Formula; Space group; System; Functional; Result
Hf1 Si4 Ti2 Zr1; #6; -; AM05; energy of formation -0.9 eV per atom
O6 Os2 Sr1; #162; biaxial ε∥ = +0.5%, (0001) plane; r2SCAN-L; volume 14 Å³ per atom
Cs1 F6 Li1 Zn1; #149; -; r²SCAN; volume 16 Å³ per atom
Ca1 In2 O6 Ti1; #146; external pressure of 9 GPa; PBEsol; volume 12 Å³ per atom
GeZr2S3Se3; P3m1; -; TASK; hole mass (harmonic mean over directions) 0.388 m_e
Ga1 Mg2 Rh4 Si1; #123; -; r²SCAN; energy of formation -0.8 eV per atom
Cr1 Ni8 Re1; #83; -; MACE-MPA-0 (machine-learned potential); bulk modulus 223 GPa
aluminum monosulfide (AlS); #194; -; optPBE-vdW; calculated band gap 1.7 eV